Formula & System & Theory & Remark & Result \\
\hline
unsaturated bond on a Si atom bonded to three other Si atoms, close to the interface of Al2O3 on Si(001) & 0.5 Å into the Si from interface 2, the lower (001) face of Si against Al2O3, total charge 0, reaction: among the atoms of Si-Cl + H2O, a step that breaks Si-Cl, Al-O and O-H and forms Si-O, Al-Cl and O-H & hybrid DFT (HSE06) & one path at one site in one model; not checked against measurements & ΔEIS relative to a lone neutral passivated DB and H2O gas 0.33 eV \\
Si dangling bond back-bonded to one Ge, one O and one Si near the interface of HfO2/SiO2 on Si0.5Ge0.5(001) pseudomorphically strained to Si & 0.4 Å into the Si0.5Ge0.5 from interface 4, the lower (001) face of Si0.5Ge0.5 against SiO2, total charge 0, reaction: Si-H + H2O → Si-OH + H2 & DFT (r2SCAN) & one path at one site in one model; not checked against measurements & ΔEIS relative to a lone neutral passivated DB and H2O gas -1.36 eV; energy at the top of the reaction barrier, taking the isolated uncharged passivated site plus H2O in vacuum as zero 1.03 eV \\